Calculated properties

Crystal; System; Functional; Remark; Nuclear quadrupole coupling constant C_Q of ¹⁷O [MHz]; Electric-field-gradient (EFG) asymmetry η
a-InGaZnO4 (cooling rate 3 K/ps); "O atom (bonded to 2 In and 2 Zn; 2.81 Å from the defect) at an O vacancy holding one H (charge -1; as H on metal; the missing O was bonded to 2 In and 1 Zn; nearest metals In at 1.8 Å, In at 1.8 Å, Zn at 2.0 Å, Ga at 3.0 Å and Ga at 3.4 Å)"; DFT-r2SCAN; "such values missed their lab check; a learned potential made the glass; metals trap two of the electrons, and in HSE06 such forms are almost never as stable as charge +1"; 1.87; 0.86